Calculated properties

At the r²SCAN on HSE06 geometries level, a Ti atom occupying a Si lattice site complexed with a N-site vacancy (Ti(Si)–V(N)) in beta-N4Si3 (P6_3/m, No. 176) (charge 0, spin 1/2, on the N site with 3 Si at a mean 1.73 Å, about Cs symmetry, nucleus: N with 3 Si at 1.73 to 1.75 Å, 3.51 Å from the atom with the most spin, mean of 2 alike) shows a quadrupole coupling eQVzz/h of ¹⁴N of -2.31 MHz and a net spin on the atom (in its Voronoi cell) of 0.022 electrons.